Computed values

the reaction Al(N(CH3)2)3* + TiCpCl3* → Al(N(CH3)2)3Cl* + TiCpCl2* on Al-terminated Al3Ti(110) was studied in optB88-vdW//rev-vdW-DF2 (remark: this method puts whole depositions too far uphill), where its reaction energy (each species adsorbed separately) equals -0.70 eV. Within RPBE ΔSCF on r²SCAN+rVV10 geometries, a Si atom (in C6H19N3Si; bonded to 3 N, and to O of the surface) of reacted SiH(NMe2)3 (rearranged) on Ir(111), with a quarter layer of O in fcc hollows (2×2) (coverage 0.98 per nm²) (remark: its lab check passed, but had no case like this; other products may be lower; the hole is probably overscreened in this small cell) is found to have a core-level Si 2p3/2 binding energy (from the Fermi level, calibrated to one measured line) of 101.94 eV. Within DD-r²SCAN, Re substituting for Al (Re<sub>Al</sub>) in AlN (most stable configuration of each charge state) (remark: not checked against measurements) is found to have a lowest principal value of the elastic dipole (positive if it expands the crystal) (charge +2, Fermi level at the valence band top) of 2.4 eV, a middle principal value of the elastic dipole (positive if it expands the crystal) (charge +2, Fermi level at the valence band top) of 2.4 eV and a highest principal value of the elastic dipole (positive if it expands the crystal) (charge +2, Fermi level at the valence band top) of 14.4 eV. TiO<sub>2</sub> crystallized in the anatase phase ((001) thin film, -3% in-plane biaxial strain, I41/amd, ideal anatase cell setting with a ≤ b) was studied in DFT-LDA (remark: not checked against measurements; its symmetry isn't settled), where its lattice constant a equals 3.630 Å, its lattice constant b equals 3.630 Å, its lattice constant c equals 9.952 Å and its volume per formula unit equals 32.79 Å³. Within B3LYP-D4/C-PCM, the first TS of Si-N bond scission by the NH<sub>2</sub>O⁻ ion in aqueous solution (Si(NH<sub>2</sub>)<sub>3</sub>-N(SiH<sub>3</sub>)<sub>2</sub> cluster model of silicon nitride) (3 further explicit waters, etchant at 1 mol/L, associative path; at this point: Si-O forms) is found to have a Si-N distance (bond to the leaving group) of 1.765 Å, a magnitude of the imaginary frequency of 105 cm-1, a Si-O distance (forming bond) of 2.738 Å and an angle between the forming bond and the bond to the leaving group of 85 degrees. Within harmonic transition-state theory on r²SCAN+rVV10//rev-vdW-DF2, the surface reaction CH<sub>3</sub>NC(CH)O* + O* ⟶ CH<sub>3</sub>NC(C)O* + OH* on the Ru(10-11) slab (remark: the same calculation in rev-vdW-DF2 missed its lab check on barriers) is found to have a log10 of the forward rate constant in s⁻¹ (200 °C, per site at unit coverages) of 0.1, a log10 of the forward rate constant in s⁻¹ (300 °C, per site at unit coverages) of 2.3, a log10 of the forward rate constant in s⁻¹ (400 °C, per site at unit coverages) of 3.9 and a log10 of the backward rate constant in s⁻¹ (300 °C, per site at unit coverages) of 2.2. Within B3LYP-D4/C-PCM, transition state 3 for aqueous-phase rupture of the Si–N bond by OH⁻ in a Si(NH<sub>2</sub>)<sub>2</sub>F-NHSiH<sub>3</sub> cluster representing silicon nitride (4 further explicit waters, etchant at 1 mol/L, associative path; at this point: Si-N breaks and H transfer) is found to have a Si-N distance (bond to the leaving group) of 2.423 Å and a magnitude of the imaginary frequency of 138 cm-1. The reaction SnCl2(g) + H* → SnHCl2* (insertion in a surface bond) at a surface Si atom on H-covered Si(110) (1.25 nm² cell) was studied in r²SCAN+rVV10, where its zero-point correction to the activation barrier (from the adsorbed state) equals -0.05 eV, its zero-point correction to the transition-state energy (relative to the separated reactants) equals -0.05 eV, its zero-point correction to the adsorption energy before reaction equals 0.00 eV and its zero-point correction to the reaction energy (from the separated reactants to the product) equals 0.01 eV. Within PBEsol + Boltzmann transport with a constant mean free path, GaAu<sub>2</sub> in #36 (DFT-r2SCAN optimised structure, a<sub>0</sub> < c<sub>0</sub> < b<sub>0</sub>) (remark: the same calculation in r2SCAN missed its lab check) is found to have an ordinary weak-field Hall coefficient at 295 K (negative if electron-like) (field along a) of -2.72 ×10⁻¹⁰ m³/C, an ordinary weak-field Hall coefficient at 295 K (negative if electron-like) (field along b) of 5.05 ×10⁻¹⁰ m³/C, an ordinary weak-field Hall coefficient at 295 K (negative if electron-like) (field along c) of 8.59 ×10⁻¹⁰ m³/C and an ordinary weak-field Hall coefficient at 295 K (negative if electron-like) (averaged over directions) of 3.64 ×10⁻¹⁰ m³/C. the Si-C bond-breaking step in wet etching of low-k SiCOH (modeled by the SiF<sub>3</sub>-CH<sub>3</sub> cluster) by aqueous NH<sub>2</sub>O⁻ (explicit solvation by 3 further H2O, 1 mol dm⁻³ etchant, by an associative mechanism) was studied in r²SCAN-D4/SMD//B3LYP-D4 (remark: this method missed its lab check), where its Gibbs energy of the reactant complex relative to the separated reactants (25 °C) equals 27.7 kJ/mol, its Gibbs energy of the first transition state relative to the separated reactants (Si-O forms and H transfer, 25 °C) equals 31.5 kJ/mol, its Gibbs energy of the first intermediate relative to the separated reactants (adduct, 25 °C) equals -50.6 kJ/mol, its Gibbs energy of the second transition state relative to the separated reactants (Si-O forms and H transfer, 25 °C) equals 70.5 kJ/mol, its Gibbs energy of the second intermediate relative to the separated reactants (adduct, 25 °C) equals -15.8 kJ/mol and its Gibbs energy of the third transition state relative to the separated reactants (Si-C breaks and H transfer, 25 °C) equals 44.7 kJ/mol. Within rev-vdW-DF2, CCHCHCHCHC adsorbed on Mo(110) is found to have a shortest bond from adsorbate C to surface Mo of 2.06 Å, a shortest bond from adsorbate H to surface Mo of 2.06 Å, a longest C-C bond length within the adsorbate of 1.46 Å and a C-H bond length within the adsorbate of 1.15 Å. a regular Si-O bond near the interface of SiO2 on the polar faces of GaN (1.3 Å into the amorphous SiO2 from interface 1, the Ga face, (0001), of GaN against SiO2, total charge 0, reaction: Si-O + H2O → Si-OH + H-O) was studied in r²SCAN+rVV10 + transition-state theory with a kT/h prefactor (remark: one path at one site in one model; an end point may not be fully relaxed; more than one step, with one saddle converged; not checked against measurements), where its log10 of the zero-point-corrected forward rate per second (at 125 °C) equals -15.9 and its log10 of the zero-point-corrected forward rate per second (at 400 °C) equals -3.9. Within HSE06 on r²SCAN geometries, an O atom (bonded to 2 In and 1 Ga at 1.83 to 2.15 Å) in a-InGaZnO (In:Ga:Zn = 4:1:1) (sample 4, generated by quenching, no defect introduced) (remark: such values missed their lab check; a learned potential made the glass) is found to have a quadrupole coupling C_Q of ¹⁷O of 5.13 MHz. the gas-phase dissociative ionization e⁻ + ZrMe(OMe) → ZrMe⁺ + OCH3 + 2 e⁻ was studied in PBE0-D3(BJ)//ωB97X-D3(BJ) (remark: not checked against measurements; a ground state's spin is unsure), where its thermochemical threshold energy at 0 K equals 11.02 eV. A Cu interstitial defect (Cu<sub>i</sub>) in ZnO was studied in HSE06 hybrid DFT (remark: a lower state may be missing; this method missed its lab check), where its highest stable charge equals 2 e and its lowest stable charge equals 0.00 e. The complex formed by a N interstitial defect and a N interstitial defect (N<sub>i</sub>–N<sub>i</sub>) in 4H-SiC (4H polytype, charge -2, Cs symmetry, local vibrational mode: the 3rd highest of 6 found about its light atoms, shared by the defect's N and N) was studied in r2SCAN meta-GGA (remark: further local modes may be missing), where its isotope shift of the harmonic wavenumber (¹⁵N in place of ¹⁴N at both of the defect's N) equals -19.2 cm-1 and its isotope shift of the harmonic wavenumber (¹³C in place of ¹²C at a C 1.44 Å from the defect's N) equals -13.0 cm-1.